DFT results

| formula | symmetry | case | theory | remark | result |
|---|---|---|---|---|---|
| oxygen-vacancy–nitrogen complex near the interface of an amorphous Al₂O₃ film on amorphous InGa₃Zn₂O₈ | - | within non-crystalline InGa₃Zn₂O₈, 0.8 Å from interface no. 2 | TASK | one site in one model; the glass itself may hold the carrier; the passivant doesn't stay bonded at the defect; includes a wider rearrangement of the stack; an unsure charge correction; the same calculation in HSE06 missed its lab check | ε(+5/+4) − E_VBM, a-InGa₃Zn₂O₈ 0.89 eV; ε(+4/+1) − E_VBM, a-InGa₃Zn₂O₈ 0.90 eV |
| Si–H bond cleavage by H2O in the SiH(GeH₃)(OH)–H cluster model of SiGe in aqueous solution | - | 3 additional explicit water molecules, pure water, associative mechanism | LC-ωPBE-D3(BJ)/SMD//B3LYP-D4 | this method missed its lab check | complexation free energy at 25 °C (reactant complex minus separated reactants) 15.1 kJ/mol; G(TS1) − ΣG(isolated reactants) at 25 °C (Si–O bond formation and 2 H transfers) 92.8 kJ/mol; G_rel of the intermediate (adduct, 25 °C, separated reactants as reference) 91.7 kJ/mol; G_rel of the second TS (Si–H bond rupture with H transfer, 25 °C, zero at the isolated reactants) 109.2 kJ/mol; ΔG of the product complex vs. separated reactants (25 °C) -65.8 kJ/mol |
| clean TiN(100) slab | - | N atom (bonded to H and 2 C, and to Ti of the surface) of intact adsorbed HNEtMe, surface concentration Γ = 0.86 nm⁻² | r2SCAN on r2SCAN+rVV10 geometries | - | Bader effective charge of nitrogen in the ground state -1.18 e |
| aqueous cleavage of the Ge-N bond of Ge(OH)3-NHGeH3 (a cluster model of germanium oxynitride) by water | - | 3 additional explicit water molecules, pure water, associative mechanism | ωB97M-V/SMD//B3LYP-D4 | this method missed its lab check | Gibbs free energy barrier at 25 °C (largest rise from the reactants or any preceding minimum) 54.0 kJ/mol; log10 of the Eyring rate constant per bond (s⁻¹) in pure water at 25 °C 3.3 |
| amorphous In-Ga-Zn oxide (In:Ga:Zn = 1:3:6) | - | O atom (bonded to 1 In, 1 Ga and 1 Zn; 3.21 Å from the defect) at an O vacancy holding one H (charge +1; as H on metal; the missing O was bonded to 1 Ga and 2 Zn; nearest metals Zn at 1.8 Å, Ga at 1.8 Å, Ga at 2.8 Å, Zn at 2.9 Å and Zn at 3.4 Å) | DFT-r2SCAN | such values missed their lab check; a learned potential made the glass | ¹⁷O quadrupole coupling C_Q (eQV_zz/h) 4.90 MHz; η (EFG) 0.71 |
| amorphous Hf2Si2O5N2 | - | reaction Si-O + NH3 → Si-NH2 + H-O of one molecule with one Si-O bond, mean over 3 typical bonds | rev-vdW-DF2 on r2SCAN+rVV10 geometries | the same calculation in r2SCAN+rVV10 missed its lab check on reaction energies; a learned potential made the glass; the search is unsure in glasses with a metal; at some sites it includes a lasting rearrangement of the glass | ΔE_r with respect to the isolated gas molecule and the empty glass host (exothermic if < 0) 1.23 eV |
| HfF4(100) | - | ligand transfer F* + CH3COOH → CH3COO* + HF, which hands CH3COO to a top Hf atom (originally bonded to 6 F), 1.52 nm² cell | transition-state theory on r2SCAN+rVV10 | this method missed its lab check on barriers; the products lie above the transition state | log10 of the rate coefficient in s⁻¹ for crossing the activation barrier from the adsorbed state, 150 °C 0.0; log10 of the rate coefficient in s⁻¹ for crossing the activation barrier from the adsorbed state, 250 °C 2.4; log10 of the rate coefficient in s⁻¹ for crossing the activation barrier from the adsorbed state, 350 °C 4.0 |
| the aqueous oxidation of the Si-H bond of SiH2(OH)-H by HO2⁻ | - | 3 further explicit waters, etchant at 1 mol/L, multistep oxidation | ωB97M-V/SMD//B3LYP-D4 | this method missed its lab check; the change with temperature is unreliable | Gibbs free energy barrier at 80 °C (largest rise from the reactants or any preceding minimum) 64.8 kJ/mol; log10 of the pseudo-first-order Eyring rate constant per bond in s⁻¹ at 80 °C and 1 mol/L etchant 3.3 |
| a free-standing (100) film of 8 cation layers cut from tetragonal (P42/nmc) Hf0.5Zr0.5O2 | - | indexed on a 3.6 × 3.6 × 5.2 Å cell, Hf and Zr in alternate planes, with 1 × (O replaced by 2 Cl) on each face per 37 Å² cell | r2SCAN+rVV10 | not checked against measurements | surface energy σ (mean of both faces, relative to the crystal and free HCl and H2O at 0 K) 0.7 J/m2; energy above the monoclinic bulk (space group P21/c), with HCl and H₂O referenced to the free molecules at 0 K 286.0 meV per cation; E(parent bulk) − E(monoclinic P21/c bulk) 94.5 meV per cation; magnitude of the vacuum-level offset between the two faces 0.00 eV |
| tungsten trioxide (WO₃) | P2₁/c, No. 14 | rhodium substituting for tungsten (Rh_W) | DFT-HSE06 | - | d_NN(Rh–O) at q = -1 1.73 Å; distance of the Rh atom from the lattice site, charge -1 0.20 Å; d_NN(Rh–O) at q = -2 1.83 Å; distance of the Rh atom from the lattice site, charge -2 0.17 Å; d_NN(Rh–O) at q = -3 1.94 Å; distance of the Rh atom from the lattice site, charge -3 0.19 Å |
| silicon (100) (clean p(2×2) asymmetric-dimer starting surface, HBr uptake 6.8 nm⁻²) | - | recoil ejection of H from the surface, T = 0 K, cell area A = 1.18 nm², outward recoil ⊥ surface, H bound to 1 surface Si, height −1.61 Å relative to the topmost atom | PBEsol on r2SCAN geometries | the same calculation in r2SCAN missed its lab check on differences between elements' cohesive energies | unrelaxed removal energy of neutral H (all atoms fixed) 3.63 eV |
| θ-Al2O3 | C2/m | F on O's site next to N on O's site, charge -1, spin 1/2, on the O site with 3 Al at a mean 1.83 Å and the O site with 4 Al at a mean 1.93 Å, about C1 symmetry, nucleus: N with 4 Al at 1.81 to 1.91 Å, part of the defect, 4.23 Å from the atom with the most spin | r2SCAN on HSE06 geometries | this charge is never the stable one | ¹⁴N NQCC -0.59 MHz; spin-up minus spin-down electron count in the atom's Voronoi cell 0.002 electrons |
| m-zirconia | - | tantalum–yttrium defect pair (Ta_Zr–Y_Zr), charge +1, spin 1/2, about C1 symmetry, nucleus: O with 3 Zr at 2.03 to 2.18 Å, 2.77 Å from the atom with the most spin | DFT-HSE06 | - | site-projected net spin of p character (PAW sphere) 0.050 electrons |
| reaction Ru(cyclo[C(C(CH3)2)CHCHC(CH3)CHCH])* → Ru* + cyclo[C(C(CH3)2)CHCHC(CH3)CHCH]* on Ru(10-11) | - | - | harmonic transition-state theory on rev-vdW-DF2 | this method missed its lab check on barriers; an adsorbate's ring lies on the surface, and has nearly left its metal | log10 of the forward rate constant in s⁻¹ at 200 °C -1.0; log10 of the forward rate constant in s⁻¹ at 300 °C 1.3; log10 of the forward rate constant in s⁻¹ at 400 °C 3.0 |
| Zn4SeS3 | P-43m | C on S's site, an ordered alloy | DD-RSH-CAM | - | zero-phonon line for electron capture in charge state 0 2.22 eV; d_FC (electron capture, initial charge state 0) 0.68 eV; average phonon energy for electron capture in charge state 0 23 meV; lower-bound estimate of the Huang–Rhys parameter S for electron trapping in charge state 0 29.0; classical energy barrier to non-radiative electron capture by the defect in charge state 0 0.88 eV; vertical emission energy for radiative electron capture by the 0 state 1.54 eV |
| dissociation of adsorbed SiH₃N(CH₃)₂ into adsorbed N(CH₃)₂ and SiH₃ on the Si-terminated (111) surface of C54 TiSi₂ carrying 8.8 Br atoms per nm² | - | slab cell with a surface area of 1.36 nm² | RPBE//rev-vdW-DF2 | the layer has a lower arrangement that the search missed; the surface itself rearranges; the layer rearranges into a higher form than its reference, and a lower one may exist; the search may have missed a lower arrangement of the layer; may include a further rebuilding of the surface; the layer is metastable; only an estimate, as no saddle converged | apparent activation energy relative to the gas-phase reactant 3.77 eV |
| zinc-blende indium antimonide | - | gadolinium substituting for indium (Gd_In), at the chemical-potential limit giving the lowest formation energy, Δμ(Gd) = -2.42 eV, Δμ(In) = 0 eV (elemental references) | r2SCAN+rVV10 with HSE06 band edges | an unsure finite-size correction; the guest's 4f shell is frozen; not checked against measurements | defect formation energy of the 0 charge state for E_F at the valence band edge 1.83 eV; defect formation energy at mid-gap 1.83 eV |
| indium zinc oxide (amorphous, 1 In per 3 Zn) | - | O atom (bonded to 2 In and 3 Zn; to 2 In and 2 Zn without the defect; 2.76 Å from the defect) at an O vacancy holding one H (charge -1; as H on metal; the missing O was bonded to 1 In and 3 Zn; nearest metals Zn at 1.3 Å, In at 2.0 Å, Zn at 2.1 Å, Zn at 2.3 Å and Zn at 3.1 Å) | HSE06 on r2SCAN geometries | such values missed their lab check; a learned potential made the glass; it may ionize in a larger cell; metals trap two of the electrons, and in HSE06 such forms are almost never as stable as charge +1 | ¹⁷O quadrupole coupling C_Q (eQV_zz/h) -2.02 MHz |
| SiO₂/Si(001) stack under +1.5% biaxial strain (tensile) | - | Si atom (bonded to 4 O at 1.62 to 1.64 Å; 5.4 Å from the defect's centre; 4.0 Å into the amorphous SiO2 from the other interface) at interstitial H (charge +1; 4.7 Å into the amorphous SiO2 from the interface) in a stack | r2SCAN ΔSCF on HSE06 geometries | atoms' shifts narrowly missed their lab check; one small model of the interface; the frozen core made Si's shifts 12% too large in test molecules; includes this model's interface dipole | ΔE_B(Si 2p) referenced to the mean E_B inside the Si without the defect 5.12 eV |
| P diffusion along the Σ3(112)[11̄0] symmetric tilt GB in fcc Rh | - | - | RPBE | the same calculation in r2SCAN missed its lab check | Q along [11̄0] (formation + migration) 1.10 eV; Q along [111̄] (formation + migration) 2.42 eV; change in diffusion activation energy from bulk to boundary (direction of lowest activation energy) -0.80 eV; activation enthalpy of s·δ·D_gb relative to volume diffusion, lowest-energy direction -2.20 eV |
| polar orthorhombic (Pca21) ZrO₂ with Sc on 12.5% of the cation sites and Mo on 6.25% of the cation sites | - | fully relaxed, single Zr₂₆Sc₄Mo₂O₆₄ SQS | DFT-HSE06 | - | ε_r^S (static, mean) 26.9; long-axis (a) static dielectric constant, strain-clamped 20.7; strain-clamped static dielectric constant ε_bb 29.0; ε_cc(0) at fixed strain, c being the polar axis 31.0 |
| amorphous SiO₂ surface with 4.1 OH groups per square nanometer | - | reaction O-H* + O-Al(OH)2* → (O)2Al(OH)* + H2O (condensation; following O-H* + AlMe3 → O-AlMe2* + CH4 and then O-AlMe2* + H2O → O-AlMe(OH)* + CH4 and then O-AlMe(OH)* + H2O → O-Al(OH)2* + CH4; the grafted Al is bonded to one O and one OH of the surface), A_cell = 1.45 nm² | HSE06-D3(BJ)//r2SCAN+rVV10 with a ωB97M-V cluster correction | not checked against measurements; one patch of a glass that a learned potential made | activation energy 0.70 eV; transition-state energy relative to the adsorbed products 0.67 eV; overall barrier E_b (biggest climb from any state to a downstream state, up to and including desorption) 1.53 eV |
| monoclinic hafnium oxide | P2₁/c, No. 14 | calcium–tin defect pair (Ca_Hf–Sn_Hf), charge -1, spin 1/2, about C1 symmetry, nucleus: Hf with 7 O at 1.98 to 2.32 Å, 2.09 Å from the atom with the most spin | r2SCAN on HSE06 geometries | this charge is never the stable one | spin-up minus spin-down electron count in the atom's Voronoi cell -0.013 electrons |
| As₂Se₃ in non-crystalline form | - | reaction As-Se + HCl → As-Cl + H-Se of one molecule with one As-Se bond, local geometry of one site picked for low-energy transition and final states: 2.43 Å bond from the attacked As (3 Se ligands) to the leaving Se (bound to 2 As, 88° apart) | transition-state theory on r2SCAN+rVV10 | not checked against measurements; a learned potential made the glass; the highest of 2 saddles; a higher saddle may lie on the way; no tunnelling or back reaction | log₁₀ A (pre-exponential factor A in s⁻¹, with zero-point correction, 25 °C) 13.4; lg k at 400 °C (rate constant k in s⁻¹, reactant molecule already beside the bond) 9.3; common logarithm of the rate per bond in s⁻¹ at sorption equilibrium with 1 bar of gas at 400 °C 2.7; log₁₀ A (pre-exponential factor A in s⁻¹, with zero-point correction, 400 °C) 13.0; lg k at 900 °C (rate constant k in s⁻¹, reactant molecule already beside the bond) 10.8; common logarithm of the rate per bond in s⁻¹ at sorption equilibrium with 1 bar of gas at 900 °C 4.3 |
| bare anatase TiO2(101) | - | ordered monolayer of the thiol C6H5F9S (R-SH → RS* + H*, R = 1H,1H,2H,2H-perfluorohexyl, H* on a surface anion), 2.07 molecules per nm², 2 per cell | r2SCAN+rVV10 on rev-vdW-DF2 geometries | this kind of calculation missed its lab check; such changes were mostly too negative; protons moved, so the layer isn't quite the equation's product | vacuum level shift ΔE_vac on coating, excluding band bending -0.75 eV |
| zircon-type ZrSiO₄ | - | fluorine–vacancy defect pair (F_O–V_O), charge -2, spin 1/2, about Cs symmetry, nucleus: Zr with 6 O at 2.11 to 2.33 Å and 1 F at 2.26 Å, 3.38 Å from the atom with the most spin | r2SCAN on HSE06 geometries | - | spin-up minus spin-down electron count in the atom's Voronoi cell 0.027 electrons |
| clean (110) surface of W | - | reaction SiH2Cl* → SiH2* + Cl* (further dissociation; following SiH2Cl2 → SiH2Cl* + Cl*; the grafted Si is bonded to three W of the surface), in-plane supercell area 1.13 nm² | r2SCAN+rVV10 | - | ZPE contribution to the reaction energy ΔE 0.02 eV |
| hexagonal La2O3 | P-3m1 | Co on La's site, charge -1, spin 3/2, about C3v symmetry, nucleus: La with 8 O at 2.35 to 3.24 Å, 5.32 Å from the atom with the most spin | PBEsol on HSE06 geometries | - | spin-up minus spin-down electron count in the atom's Voronoi cell 0.004 electrons |
| reaction H₂O + Si(OH)₃(OSc(OH)₂(H₂O)) → Si(OH)₄ + Sc(OH)₃(H₂O) in aqueous solution | - | 1 M undissociated species in pure water, implicit solvent only | ωB97M-V/SMD//B3LYP-D4 | checked against only a few measurements | reaction free energy at 25 °C 18.2 kJ/mol; reaction electronic energy 45.7 kJ/mol |
| second intermediate that forms as the H₂F₃⁻ ion splits the Si–N bond of an aqueous Si(NHSiH₃)(NH₂)₂-NHSiH₃ cluster used to model Si3N4 | - | 3 further explicit waters, etchant at 1 mol/L, associative path; at this point: adduct | ωB97M-V/SMD//B3LYP-D4 | - | Wiberg bond index of the Si–N bond to the leaving group 0.79; IAO charge on the central Si atom 1.77 e; IAO charge on the leaving N -1.17 e; Si–F Wiberg index for the newly created bond 0.46 |
| SiClF₃(ads) → SiF₃(ads) + Cl(ads) on clean Si-terminated ZrSi₂(021), axes c < a < b | - | - | r2SCAN+rVV10//rev-vdW-DF2 | the same calculation in rev-vdW-DF2 missed its lab check; DFT didn't follow the whole path | energy barrier for the surface reaction from the adsorbed initial state 0.64 eV; apparent activation energy relative to the gas-phase reactant 0.36 eV |
| [Ti(C₂H₆O₇P₂)(H₂O)₄]⁺(aq) | - | octahedral, doublet, ligand bound by 2 phosphoryl O, protonated at alcohol O and phosphoryl O ×2; ligand, in any protonation state: 1-hydroxyethane-1,1-diphosphonate | B3LYP-D4/C-PCM with no outer waters | - | O–H bond length for the most positively charged H 0.972 Å; zero-point vibrational energy (ZPVE) 544.6 kJ/mol; Ti coordination number 6 |